* orthorhombic ZrPtPdIn (No. 44): MACE-MPA-0 (machine-learned potential) highest Gamma-point phonon wavenumber of the calculated cell 160.7 1/cm
* Cu2HgSnTe3Se (Cm): DFT (r2SCAN) highest Gamma-point phonon wavenumber of the calculated cell 203.6 1/cm, ΔE<sub>mix</sub> vs. I-42m Cu<sub>2</sub>HgSnTe<sub>4</sub> and I-42m Cu<sub>2</sub>HgSnSe<sub>4</sub> 7.836 meV/atom
* monoclinic SrCa<sub>2</sub>PbTe<sub>3</sub>Se (No. 6): DFT (r2SCAN) highest Gamma-point phonon wavenumber of the calculated cell 204.6 1/cm, ΔE<sub>mix</sub> vs. P2/m SrCa<sub>2</sub>PbTe<sub>4</sub> and P2/m SrCa<sub>2</sub>PbSe<sub>4</sub> 20.12 meV/atom
* tetragonal FeRu<sub>3</sub>Pt<sub>4</sub> (No. 139): hybrid DFT (HSE06) (remark: not the ground state; doubtful) highest Gamma-point phonon wavenumber of the calculated cell 232.0 1/cm
* tetragonal ordered CdSe<sub>0.5</sub>Te<sub>0.5</sub> (No. 122): DFT (r2SCAN) highest Gamma-point phonon wavenumber of the calculated cell 178.2 1/cm
* tetragonal MoCo<sub>3</sub>Al<sub>2</sub> (No. 123): SevenNet-l3i5 (machine-learned potential) highest Gamma-point phonon wavenumber of the calculated cell 375.5 1/cm
* orthorhombic Sc<sub>3</sub>SiTeSe (No. 44): PET-MAD-S 1.6 (machine-learned potential) highest Gamma-point phonon wavenumber of the calculated cell 346.3 1/cm, ΔE<sub>mix</sub> vs. Immm Sc<sub>3</sub>SiSe<sub>2</sub> and Immm Sc<sub>3</sub>SiTe<sub>2</sub> 17.92 meV/atom
* triclinic Cs<sub>2</sub>ZrBr<sub>3</sub>Cl<sub>3</sub> (No. 1): DFT (r2SCAN) highest Gamma-point phonon wavenumber of the calculated cell 297.6 1/cm, ΔE<sub>mix</sub> vs. P-3m1 Cs<sub>2</sub>ZrCl<sub>6</sub> and P-3m1 Cs<sub>2</sub>ZrBr<sub>6</sub> 4.182 meV/atom